First-principles data

Formula; Symmetry; Functional; Remark; Result
titanium molybdenum silicide (TiMoSi); Pnma; r²SCAN; -; "nearest-neighbour bond length d(Mo–Si) 2.47 Å; nearest-neighbour bond length d(Ti–Si) 2.61 Å"
calcium rhodium boride (CaRh2B2); I4/mmm; r²SCAN; -; "wavelength of the reflectance dip 460 nm; reflectivity at the bottom of the spectral dip 32 %"
hafnium niobium germanide (HfNbGe); Pnma; r²SCAN; -; "reflectivity at 450 nm 47 %; reflectivity at 550 nm 51 %; reflectivity at 633 nm 52 %; reflectivity at 650 nm 53 %"
UTe2Br6; P-1; r2SCAN+rVV10; -; "mean Bader atomic volume of uranium 18.6 Å^3; mean Bader atomic volume of tellurium 35.1 Å^3; mean Bader atomic volume of bromine 37.4 Å^3"
Sr6Y3Cu8FeO22; P2/m; r2SCAN+U; -; net magnetic moment μ 0.0 Bohr magnetons per atom
Y8Ge3PTe4; R-3m; r2SCAN+rVV10; -; "electric field gradient V_zz at Ge 0.94 ×10²¹ V/m²; η_Q(Ge) 0.54; size of the Ge NMR quadrupolar coupling C_Q 4.44 MHz; maximum germanium nuclear quadrupole resonance (NQR) frequency 0.722 MHz; electric field gradient V_zz at P 0.49 ×10²¹ V/m²; η_Q(P) 0.00"
strontium cobalt scandium oxide (Sr2CoScO6); C2/m; r2SCAN+U; -; ΔE_f -2.6 eV atom⁻¹
Ni7GaP2; I4/mmm; r²SCAN; -; "per-atom electron population of the occupied Ni(3d) states 8.9; barycentre of the filled part of the Ni 3d band referenced to the Fermi energy -2.31 eV; per-atom electron population of the occupied Ga(4s) states 1.3; barycentre of the filled part of the Ga 4s band referenced to the Fermi energy -7.77 eV; per-atom electron population of the occupied Ga(4p) states 2.6; barycentre of the filled part of the Ga 4p band referenced to the Fermi energy -4.18 eV"
strontium molybdenum nitride (Sr3MoN4); Pbca; r²SCAN; -; "electric field gradient V_zz at Mo 3.21 ×10²¹ V/m²; η_Q(Mo) 0.99; size of the Mo NMR quadrupolar coupling C_Q 1.71 MHz; maximum molybdenum nuclear quadrupole resonance (NQR) frequency 0.452 MHz"
MnRhSi; Ima2; r²SCAN; -; Fermi-level density of states 0.29 per eV per atom
NbVRh2; P4/mmm; r²SCAN; -; "reflectivity at 450 nm 61 %; reflectivity at 550 nm 59 %; reflectivity at 633 nm 60 %; reflectivity at 650 nm 59 %"
ZrRh2Ag; P4/mmm; r²SCAN; -; "volume-normalized absorption cross section of a small nanosphere in water (400–700 nm) 7.1 μm²/μm³; volume-normalized absorption cross section of a small nanosphere in water (700–1350 nm) 4.4 μm²/μm³"
Mg4IrPdIn2 intermetallic; P-6m2; r²SCAN; -; bulk modulus B_0 84 GPa
barium bismuth antimonide (Ba2BiSb2); Immm; r2SCAN+rVV10; -; "per-atom electron population of the occupied Sb(5s) states 1.8; barycentre of the filled part of the Sb 5s band referenced to the Fermi energy -8.85 eV; per-atom electron population of the occupied Sb(5p) states 4.1; barycentre of the filled part of the Sb 5p band referenced to the Fermi energy -2.13 eV"
LiSc2PaSe6; R3; r2SCAN+rVV10; -; "per-atom electron population of the occupied Sc(3d) states 1.6; per-atom electron population of the occupied Pa(6d) states 2.7; per-atom electron population of the occupied Pa(5f) states 1.7; barycentre of the filled part of the Pa 5f band referenced to the valence band edge E_v -0.80 eV; per-atom electron population of the occupied Se(4p) states 4.6; barycentre of the filled part of the Se 4p band referenced to the valence band edge E_v -1.61 eV"
lanthanum cadmium aluminum sulfide (La3CdAlS7); P6_3; r2SCAN shifted to the HSE06 gap; -; "lowest photon energy with direct absorption coefficient α_dir ≥ 1 μm⁻¹ 3.63 eV; calculated absorption onset energy minus bandgap 0.29 eV; lowest photon energy with direct absorption coefficient α_dir ≥ 10 μm⁻¹ 3.90 eV; α at 589 nm (direct transitions only) 0.00 per μm; photovoltaic efficiency limit of a 0.5 μm film from direct optical transitions 1.0 %"
strontium calcium ruthenium germanide (SrCaRu2Ge2); P4mm; r²SCAN; -; "nearest-neighbour bond length d(Ru–Ge) 2.48 Å; nearest-neighbour bond length d(Ca–Ru) 2.99 Å; nearest-neighbour bond length d(Sr–Ru) 3.16 Å"
Na5Pr4Si4O16F; I-4; r²SCAN; -; "ratio of bulk modulus to shear modulus 2.47; longitudinal sound velocity 5.76 km/s; v_t 2.96 km/s; Debye sound velocity v_D 3.31 km/s; Debye temperature θ_D 417 K; theoretical minimum κ_L 1.2 W/(m·K)"
Ni3Zn2Si; Cmmm; r²SCAN; -; "ε_2 at 3 eV excluding the intraband (Drude) term 8.9; ε_2 at 5 eV excluding the intraband (Drude) term 10"
MgRhPdGa intermetallic; F-43m; r²SCAN; -; crystal density 8.81 g cm⁻³
calcium zinc oxide (CaZnO2); P3_121; r²SCAN; elastically unstable; "C11 143 GPa; C12 141 GPa; C13 76.9 GPa; C33 149 GPa; C44 28.6 GPa; C14 14.4 GPa"
gallium titanium telluride (GaTi4Te8); F-43m; r2SCAN+rVV10; -; volume 27 Å³/atom
NbCrPd6 intermetallic; P4/mmm; r²SCAN; -; net magnetic moment μ 0.0 Bohr magnetons per atom
YCu4In6 intermetallic; I-42m; r²SCAN; -; "reflectivity at 450 nm 72 %; reflectivity at 550 nm 69 %; reflectivity at 633 nm 70 %; reflectivity at 650 nm 69 %"